rev-vdW-DF2 gives Ge4S2SeTe (Pm) (+1% biaxial strain in the (001) plane) (remark: doubtful) a CBM effective mass of 0.24 m₀.
PBE+D3(BJ) predicts that ordered WS1.5Se0.5 (P3m1) (+3% strain along the [11-20] axis, no transverse cell relaxation) has a CBM effective mass of 0.43 m₀.
revPBE+D3(BJ) gives ordered AlSe0.75S0.25 (P3m1) a CBM effective mass of 0.78 m₀.
DFT-LDA gives ordered W0.25Mo0.75S2 (P-6m2) a CBM effective mass of 0.61 m₀.
DFT (r2SCAN) gives YGa2N3 (yttrium gallium nitride) (P3m1) a CBM effective mass of 0.20 m₀.
DFT (PBEsol) gives InGa5N6 (indium gallium nitride) (P3m1) (biaxial ε_∥ = +1.5%, (0001) plane) a CBM effective mass of 0.12 m₀.
DFT (r2SCAN) gives a sheet of GaSe (gallium selenide) (uniaxial strain of +1.5% parallel to the shortest primitive vector) a CBM effective mass of 0.16 m₀.
DFT (PBEsol) gives ordered PbZr0.5Ti0.5O3 (I4mm) (biaxial ε_∥ = +1%, (001) plane) (remark: doubtful) a CBM effective mass of 0.84 m₀.
DFT (PBE) gives La2ScAlO6 (lanthanum scandium aluminum oxide) (P4/mmm) (pressurized to 2 GPa) a CBM effective mass of 0.64 m₀.
AM05 gives YAlBN3 (P3m1) a CBM effective mass of 0.28 m₀.
r2SCAN+rVV10 gives ZnGeO2 (P4mm) (cell parameters taken from SnGeO2) a CBM effective mass of 0.47 m₀.
GLLB-SC predicts that PbGe3S2Se2 (Imm2) has a CBM effective mass of 0.34 m₀.
DFT (PBE) gives BaLaAlO4 (I4mm) a CBM effective mass of 0.65 m₀.
DFT-LDA gives Na5Cl4I (P4/mmm) a CBM effective mass of 0.35 m₀.
DFT-LDA predicts that Sn2AlTaO6 (tin aluminum tantalum oxide) (P4/mmm) (remark: doubtful) has a CBM effective mass of 0.39 m₀.
DFT (PBEsol) gives Li4BaN2 (lithium barium nitride) (I41/amd) (biaxial ε_∥ = +1%, (110) plane) a CBM effective mass of 0.29 m₀.
DFT (r2SCAN) gives TiSn3S3Se5 (P3m1) (remark: doubtful) a CBM effective mass of 0.83 m₀.
DFT (PBEsol) gives Ga5AlAs6 (P-4m2) (at 6 GPa) (remark: doubtful) a CBM effective mass of 0.09 m₀.
mBJ predicts that SnC3O8 (C2) has a CBM effective mass of 0.88 m₀.
DFT-LDA gives LaBiAl2O6 (lanthanum bismuth aluminum oxide) (I-42m) (uniaxial strain ∥ [100]: +1.5%) a CBM effective mass of 0.28 m₀.
r2SCAN+rVV10 gives GaBN2 (P-6m2) a CBM effective mass of 0.60 m₀.
DFT (r2SCAN) predicts that SiO2 (P6222) (biaxial ε_∥ = +2%, (11-20) plane) has a CBM effective mass of 0.52 m₀. In the lab, SiO2 (amorphous) shows an electron mass of 0.5 m_e (film, tunnelling effective mass, thermally grown thin oxide, Fowler-Nordheim tunnelling).
DFT (PBEsol) predicts that ordered Mg0.5Zn0.5O (C2/m) (remark: doubtful: it relaxed to a cell whose proportions differ from the given one's by over 8%) has a CBM effective mass of 0.27 m₀.
DFT-LDA predicts that ordered Cd0.5Mg0.5S0.5Se0.5 (Pmm2) has a CBM effective mass of 0.15 m₀.